Simulation summary

At the rev-vdW-DF2 level, S out-diffusion at Si-terminated ZrSi$_{2}$(021) (axes c < a < b, 1.6 S atoms/nm², from the most stable site within 2.58 Å below the surface to the most stable surface site) (remark: not checked against measurements; metastable, as a structure with a displaced host atom lies over 1 eV lower) shows an overall electronic energy barrier (w/o ZPVE) of 0.24 eV, a ZPE(TS) − ZPE(IS) of -0.02 eV and a rate prefactor ν at 300 °C of 5.2e+12 s⁻¹.
At the DD-r2SCAN level, tin-site molybdenum in tetragonal rutile SnO$_{2}$ (ground-state configuration in each charge state) (remark: not checked against measurements) shows a relaxation volume of the defect with charge +1, electron chemical potential at the VBM of -4.1 Å3 and a trace of the relaxation volume tensor for q = +1, E$_{F}$ at the CBM of 4.6 Å3.
At the PBEsol on HSE06 geometries level, the hydrogen–tantalum complex ($\mathrm{H_{i}}$–$\mathrm{Ta_{Hf}}$) in o-HfO$_{2}$ (Pca2$_{1}$, no. 29) (charge -1, spin 1/2, about C1 symmetry, nucleus: O with 3 Hf at 2.08 to 2.45 Å, 1 H at 2.09 Å and 1 Ta at 2.20 Å, 2.2 Å from the atom with the most spin) (remark: the electron may be partly the host's own) shows a ¹⁷O hyperfine coupling (A$_{xx}$ + A$_{yy}$ + A$_{zz}$)/3 of 0.66 MHz, a ¹⁷O anisotropic hfi parameter (A∥ − a)/2 of -4.26 MHz, a ¹⁷O C$_{Q}$ of -1.61 MHz and a ∫(ρ↑ − ρ↓) dV over the atom's Voronoi cell of 0.045 electrons.
According to HSE06, magnesium-site ruthenium in MgAl$_{2}$O$_{4}$ spinel (Fd$\bar{3}$m, no. 227) (remark: less sure for a partly filled d or f shell; the host's gap may be too narrow) has an ε(+2/+1) − E$_{v}$ of 2.40 eV, an E$_{c}$ − ε(+2/+1) of 4.78 eV, an ε(+1/0) − E$_{v}$ of 3.28 eV, an E$_{c}$ − ε(+1/0) of 3.91 eV, an ε(0/-1) − E$_{v}$ of 5.40 eV and an E$_{c}$ − ε(0/-1) of 1.79 eV.
At the ωB97M-V//ωB97X-D3(BJ) level, the gas-phase protolysis MoO2(acac)2 + HCl → MoO2(acac)Cl + Hacac (Hacac: acetylacetone (enol), acac: acetylacetonate) (remark: this method missed its lab check on transition metals' reaction enthalpies) shows a ΔH$_{rxn}$ at 298 K of 16.1 kJ/mol, a Gibbs free energy change for the reaction at 100 °C and 1 bar of -4.6 kJ/mol, a Gibbs free energy change for the reaction at 200 °C and 1 bar of -10.3 kJ/mol, a Gibbs free energy change for the reaction at 300 °C and 1 bar of -15.9 kJ/mol and a Gibbs free energy change for the reaction at 400 °C and 1 bar of -21.3 kJ/mol.
At the RPBE//rev-vdW-DF2 level, the dissociation of adsorbed N$_{2}$H$_{4}$ into 2 adsorbed NH$_{2}$ on Rh(211) with 9.4 preadsorbed NH per nm² (1.07 nm² surface supercell) (remark: not checked against measurements) shows a surface reaction energy ΔE, each adsorbate in its own cell of -0.94 eV.
At the HSE06 level, silver at an interstitial site in luzonite Ga$_{3}$AlAs$_{4}$ (alloy with an ordered atomic arrangement) (remark: the guest may have taken a host atom's site) shows a nearest-neighbor Ag-As distance (charge state -1) of 2.43 angstrom.
According to DLPNO-CCSD(T)/CBS//B3LYP-D4 plus ωB97M-V/SMD solvation, the aqueous cleavage of the Si-Ge bond of SiH2(GeH3)-GeH3 (a cluster model of SiGe) by HF2⁻ (no further explicit waters, etchant at 1 mol/L, associative path) (remark: this method missed its lab check; with so few waters the separated reactants lie too high, so the etchant seems too reactive) has a Gibbs free energy of the reactant complex relative to the separated reactants at 25 °C of 26.8 kJ/mol, a Gibbs free energy of the first transition state (Si-F bond formation) relative to the separated reactants at 25 °C of 59.8 kJ/mol, a Gibbs free energy at 25 °C of adduct intermediate Int1 referenced to the infinitely separated reactants of 59.2 kJ/mol, a Gibbs energy at 25 °C of the second transition state, where the silicon–germanium bond breaks, referenced to infinitely separated reactants of 62.7 kJ/mol, a ΔG of the second intermediate vs. separated reactants (bond broken, new group bound to the center, 25 °C) of 54.2 kJ/mol and a Gibbs free energy of TS3 (H transfer) relative to the separated reactants at 25 °C of 61.5 kJ/mol.
At the HSE06 level, gallium-site nickel in tetragonal GaAlSb$_{2}$ (P$\bar{4}$m2, no. 115) (ordered compound, μ$_{i}$ set to the pure elements) (remark: a hybrid suits this metal reservoir poorly; not checked against measurements) shows a formation energy with the Fermi level at midgap of 1.04 eV, an equilibrium charge state for a mid-gap Fermi level of -1 e, a defect formation energy ΔH$_{D}$,q (q = 0, E$_{F}$ = E$_{V}$) of 1.39 eV, a defect formation energy ΔH$_{D}$,q (q = -1, E$_{F}$ = E$_{V}$) of 1.59 eV and a defect formation energy ΔH$_{D}$,q (q = -2, E$_{F}$ = E$_{V}$) of 2.48 eV.
At the collision-limit rate theory on r2SCAN-D4//ωB97X-D3(BJ) level, the gas-phase protolysis Mo(NH2)2Cl2 + NH3 → Mo(NH2)3Cl + HCl (remark: the same calculation in ωB97M-V missed its lab check on rates; no saddle was found, and the real rate may be far lower; the pair may be trapped as a complex) shows a log10 of an upper limit on the rate constant (cm³ molecule⁻¹ s⁻¹) at 100 °C in the high-pressure limit of -20.5, a log10 of an upper limit on the rate constant (cm³ molecule⁻¹ s⁻¹) at 200 °C in the high-pressure limit of -18.1, a log10 of an upper limit on the rate constant (cm³ molecule⁻¹ s⁻¹) at 300 °C in the high-pressure limit of -16.5 and a log10 of an upper limit on the rate constant (cm³ molecule⁻¹ s⁻¹) at 400 °C in the high-pressure limit of -15.4.
According to ωB97M-V/SMD//B3LYP-D4, the second transition state in the aqueous cleavage of the Ti-N bond of Ti(OOH)(OH)2-NHTi(OH)3 (a cluster model of titanium nitride in peroxide) by HF with H3O⁺ (3 further explicit waters, etchant at 1 mol/L, its parts already together, a path on which the metal first binds the new group; at this point: Ti-N breaks) has a bond order (Wiberg) of the Ti–N linkage to the departing fragment of 0.07, a q$_{IAO}$(central Ti) of 1.54 e and an IAO atomic charge on the departing N atom of -0.84 e.
According to r2SCAN, an H atom (neighbours In at 1.87 Å (which has 4 O), In at 2.03 Å (5 O); nearest O at 2.34 and 2.46 Å) at interstitial H (charge -1; as H on metal; nearest metals In at 1.9 Å, In at 2.0 Å, Zn at 2.5 Å, Zn at 2.8 Å and In at 3.0 Å) in amorphous In-Zn mixed oxide with a molar In-to-Zn ratio of 2:1 (remark: such values missed their lab check, which had only other elements; a learned potential made the glass; usually not the lowest form at this charge) has a C_Q (e²qQ/h) of ²H of 0.034 MHz and an electric field gradient asymmetry parameter of 0.72.